First-principles data

Formula	Symmetry	Case	Theory	Remark	Result
Y$_3$Mg$_2$Al	P4/mmm	-	SCAN	-	near-Fermi-level density of states (DOS, window half-width ≈ 0.2 eV) 0.856 states/eV per atom
Zn$_5$Ag	P4/mmm	-	LDA (VWN)	-	near-Fermi-level density of states (DOS, window half-width ≈ 0.2 eV) 0.318 states/eV per atom
Ti3Mn	Immm	at 3 GPa	r²SCAN	-	near-Fermi-level density of states (DOS, window half-width ≈ 0.2 eV) 0.717 states/eV per atom; average v$_F$ 3.105 10⁵ m/s
AgCu$_5$	R32	-	HSE12s+SOC	-	near-Fermi-level density of states (DOS, window half-width ≈ 0.2 eV) 0.234 states/eV per atom
Ti$_5$MoSi$_2$	P$\bar{4}$m2	-	OFR2	-	near-Fermi-level density of states (DOS, window half-width ≈ 0.2 eV) 1.382 states/eV per atom
SrGa$_2$B$_2$N	I4/mmm	-	TM	-	near-Fermi-level density of states (DOS, window half-width ≈ 0.2 eV) 0.205 states/eV per atom
TiPtCu$_2$	P4/mmm	on the lattice of HfPtCu2	r²SCAN	-	near-Fermi-level density of states (DOS, window half-width ≈ 0.2 eV) 0.833 states/eV per atom; average v$_F$ 3.521 10⁵ m/s; degree of spin polarisation around E$_F$ 23.74 %; largest single-site spin moment (m$_{max}$) 0.868 μ_B
MgLaPdAg	R3m	-	TM	-	near-Fermi-level density of states (DOS, window half-width ≈ 0.2 eV) 0.598 states/eV per atom; average v$_F$ 5.018 10⁵ m/s
TiTaWCu	F$\bar{4}$3m	-	HSE06	-	near-Fermi-level density of states (DOS, window half-width ≈ 0.2 eV) 0.736 states/eV per atom; average v$_F$ 4.255 10⁵ m/s; Voigt–Reuss–Hill shear modulus 62.08 GPa; VRH-averaged elastic modulus E 168.5 GPa; c$_{11}$ 260.1 GPa; c$_{12}$ 164.1 GPa
V$_2$MoTe$_6$	C2/m	-	SOGGA	doubtful	near-Fermi-level density of states (DOS, window half-width ≈ 0.2 eV) 0.415 states/eV per atom
Pt$_3$Ag$_2$Cu	P$\bar{3}$m1	-1% uniaxial strain along [11-20]	r²SCAN	-	near-Fermi-level density of states (DOS, window half-width ≈ 0.2 eV) 0.390 states/eV per atom; strain energy per atom 1.154 meV atom⁻¹; σ (uniaxial, tension positive) -2.538 GPa
CaNi2Ga	R-3m	-	WC	-	near-Fermi-level density of states (DOS, window half-width ≈ 0.2 eV) 0.632 states/eV per atom; average v$_F$ 4.439 10⁵ m/s
Sr$_3$CuAg$_2$As$_3$	R32	at 6 GPa	r²SCAN	-	near-Fermi-level density of states (DOS, window half-width ≈ 0.2 eV) 0.132 states/eV per atom
Sr2Ir2AlSi	P4mm	-4.5% biaxial strain in the (001) plane, other dimensions held	HSE12	-	near-Fermi-level density of states (DOS, window half-width ≈ 0.2 eV) 0.461 states/eV per atom
SrMn$_2$P$_2$	P$\bar{3}$m1	-	MS0	doubtful: the cells may be in different spin or electronic states, so their differences needn't come from the stated change	near-Fermi-level density of states (DOS, window half-width ≈ 0.2 eV) 0.603 states/eV per atom; degree of spin polarisation around E$_F$ -9.97 %
BeSnGe$_2$P$_4$	I$\bar{4}$	-	HISS	-	near-Fermi-level density of states (DOS, window half-width ≈ 0.2 eV) 0.370 states/eV per atom
CrB-type yttrium monosilicide	Cmcm	-1.5% biaxial strain in the (100) plane	HSE06	-	near-Fermi-level density of states (DOS, window half-width ≈ 0.2 eV) 0.410 states/eV per atom; average v$_F$ 5.510 10⁵ m/s; strain energy per atom 5.975 meV atom⁻¹; average of the two in-plane principal stresses (tension taken as positive) -3.069 GPa
Lu$_2$AsO$_2$	I4/mmm	-	PBEsol	-	near-Fermi-level density of states (DOS, window half-width ≈ 0.2 eV) 0.144 states/eV per atom; Voigt–Reuss–Hill shear modulus 32.48 GPa; VRH-averaged elastic modulus E 86.59 GPa; c$_{11}$ 164.1 GPa; c$_{12}$ 83.60 GPa; c$_{13}$ 34.76 GPa
CuBiOTe	P4/nmm	+1.5% uniaxial strain along [100]	vdW-DF-cx	-	near-Fermi-level density of states (DOS, window half-width ≈ 0.2 eV) 0.109 states/eV per atom
1T-TiS2	P-3m1	-1% uniaxial strain along [11-20]	rVV10	-	near-Fermi-level density of states (DOS, window half-width ≈ 0.2 eV) 0.152 states/eV per atom; average v$_F$ 2.543 10⁵ m/s; strain energy per atom 0.782 meV atom⁻¹; σ (uniaxial, tension positive) -1.259 GPa
ZrSeTe	P$\bar{3}$m1	-	HSE06+D3(BJ)	-	near-Fermi-level density of states (DOS, window half-width ≈ 0.2 eV) 0.198 states/eV per atom
VPd$_2$Zn	P4/mmm	-	vdW-DF-C09	-	near-Fermi-level density of states (DOS, window half-width ≈ 0.2 eV) 0.624 states/eV per atom; average v$_F$ 4.171 10⁵ m/s
TiAl3-type VPd$_3$	-	+1% biaxial strain in the (001) plane	r²SCAN	-	near-Fermi-level density of states (DOS, window half-width ≈ 0.2 eV) 0.861 states/eV per atom; average v$_F$ 3.184 10⁵ m/s; degree of spin polarisation around E$_F$ 41.24 %; largest single-site spin moment (m$_{max}$) 1.583 μ_B; strain energy per atom 1.827 meV atom⁻¹; average of the two in-plane principal stresses (tension taken as positive) 1.964 GPa
PdAg	P$\bar{6}$m2	-	PBEsol	-	near-Fermi-level density of states (DOS, window half-width ≈ 0.2 eV) 0.472 states/eV per atom; average v$_F$ 6.797 10⁵ m/s; Voigt–Reuss–Hill shear modulus 54.23 GPa; VRH-averaged elastic modulus E 146.1 GPa; c$_{11}$ 247.3 GPa; c$_{12}$ 126.1 GPa